Simulation summary

underdense amorphous InGaZnO$_{4}$ of density 5.24 g/cm³, Ga atom (bonded to 4 O; 3.77 Å from the defect) at an O vacancy (charge +2; the missing O was bonded to 2 Ga and 1 Zn; nearest metals Ga at 1.8 Å, Ga at 2.0 Å, Zn at 2.3 Å, Zn at 3.0 Å and Zn at 3.7 Å) / r²SCAN (remark: not checked against measurements; a learned potential made the glass; includes a lasting rearrangement of the glass; without the cell's charged background, about 0.2 eV higher per unit of positive charge; with the core hole its sign may differ) / Ga 1s binding energy shift without final-state effects, relative to the Ga average in the defect-free film: 0.31 eV / Ga 1s binding energy shift without final-state effects, relative to the same atom in the absence of the defect: 0.38 eV